DFT results

r²SCAN gives Hf_{V}[0] in VTi2Hf2N5 (No. 166) (simulation box of 40 atoms) an average nearest-neighbor outward relaxation at the defect site of 0.052 angstrom and a largest displacement magnitude among host-lattice atoms of 0.100 angstrom.

PBEsol+D3(BJ) predicts that Al8Ga3InAs12 (No. 8) (remark: doubtful: it includes the strain energy of another functional's geometry) has a formation energy referenced to the Imm2 phases of InAl2As3 and GaAl2As3 of 1.795 meV per atom.

r²SCAN predicts that Vac_{Se}[0] (site 1 of 3) in a sheet of Pt3Hf2S7Se3 (simulation box of 30 atoms) has a theoretical largest gap near E_F of 0.784 eV and a theoretical energy separation between the highest filled and lowest empty states of 0.654 eV.

r²SCAN gives SnMgGe2O6 (001) (No. 15) (8.0 Å thick) a specific surface energy of 0.92 J/m^2.

HSE06 gives Ni3PdGeSi3 (No. 146) an electronic density of states near the Fermi level (within about 0.4 eV) of 0.278 states/eV per atom.

OFR2 predicts that an ultrathin sheet of Y2OBr2 (No. 12) (thickness of 2 layers) (remark: doubtful: the gap is so narrow that the bands may be crossed or inverted) has a theoretical min. direct gap of 0.165 eV.

WC predicts that SnInRh2 (100) (No. 139) (6.5 Å thick) has an electronic density of states near the Fermi level (within about 0.2 eV) of 0.724 states/eV per atom.

HSE12s gives VTiO4 (No. 19) (remark: doubtful: it includes the strain energy of another functional's geometry) a formation energy referenced to the Pbca phases of TiO2 and VO2 of 8.566 meV per atom.

PET-OMat-S (machine-learned potential) predicts that Zn3NiY (010) (No. 11) (4.0 Å thick) has a specific surface energy of 1.08 J/m^2.

r²SCAN predicts that Li substituting for Mg in Mg4LaZn8 (C2/m) (1 in 8) has an electronic density of states near the Fermi level (within about 0.4 eV) of 0.287 states/eV per atom.

PBEsol gives Cu2PdPt (110) (No. 225) (4.2 Å thick) a theoretical electronic band gap of 0.00 eV.

PBEsol predicts that RuRb2Cl5Br (100) (No. 107) (3.5 Å thick) has a workfunction of 5.59 eV.

HSE06 gives K2MnI3Cl3 (Fmm2) a theoretical electronic band gap of 0.00 eV.

PBEsol predicts that Zr_{La} in Co2RhLa6 (No. 162) (1 in every 18 substituted) has an electronic density of states near the Fermi level (within about 0.4 eV) of 1.014 states/eV per atom.

r²SCAN predicts that AlZnZr2 (100) (No. 139) (10.7 Å thick) has a workfunction of 3.84 eV.

HSE06 predicts that Pd_{Rh} (site 1 of 2) in CoRh5La8 (No. 82) (1 in every 10 substituted) has an electronic density of states near the Fermi level (within about 0.4 eV) of 0.456 states/eV per atom.

r²SCAN gives the (001) surface of Y2FeC2 (C2/m) (16.9 Å film) an electronic density of states near the Fermi level (within about 0.2 eV) of 0.452 states/eV per atom, a DOS spin polarization near E_F of -7.43 % and a maximum atom-resolved spin moment of 1.906 μ_B.

r²SCAN predicts that Vac_{N}[0] (site 4 of 6) in AlGa4ScN6 (No. 156) (36-site supercell, all Δμ = 0 relative to the elemental phases) has a defect formation enthalpy ΔH_f of 3.77 eV.

r²SCAN gives NiCo3 (11-20) (No. 166) (3.7 Å thick) a net magnetic moment μ of 1.68 Bohr magnetons per atom.

r²SCAN gives Vac_{Ga}[0] (next to 3 N and 1 P) in Ga6N2P3As (No. 156) (48-site supercell, all Δμ = 0 relative to the elemental phases) (remark: doubtful) a defect formation enthalpy ΔH_f of 3.76 eV.

PBEsol gives K_{Ba} (5-fold site) in Ba2OFAt (No. 12) (1 in every 12 substituted) a ΔE_sub of 3.92 eV.

r²SCAN gives RhCsSe2 (11-20) (No. 160) (7.8 Å thick) an average nearest-neighbor distance of 2.685 angstrom, a film thickness (nucleus to nucleus) of 7.427 angstrom and a smallest interatomic separation of 2.364 angstrom.

HSE03 gives the (100) surface of Cs2VF4 (I4/mmm) (6.3 Å film) (remark: not the ground state; doubtful: it includes the strain energy of another functional's geometry) a specific surface energy of 0.36 J/m^2.

PBEsol gives a neutral Bi-on-Te antisite (next to 2 Bi and 1 Sb) in a sheet of Bi2Sb2S3Te3 (20-atom cell) (remark: doubtful: the moment doesn't fit the electron count, so bands are partly filled on this k-mesh) a net spin magnetic moment per cell of 0.603 μ_B and a maximum atom-resolved spin moment of 0.058 μ_B.